Crystal & Space group & Case & Method & Freestanding-film absorptance A(589 nm) [%] & Freestanding-film absorptance A(193 nm) [%] \\
\hline
AlB3N2P2 & Cm & sheet, 1 layer & rev-vdW-DF2 & 0.008 & 16.52 \\
Ga3NP2 & I-4m2 & (100) slab, 5.5 Å thin film & DFT-HSE06 & 1.314 & 14.79 \\
lithium calcium antimonide (LiCaSb) & Pnma & (001) slab, 16.4 Å thin film & HSE12 & 8.260 & 19.73 \\
scandium tantalum oxide (ScTaO4) & P2/m & 2D slab, thickness of 3 layers & HSE06+D3(BJ) & 0.000 & 24.38 \\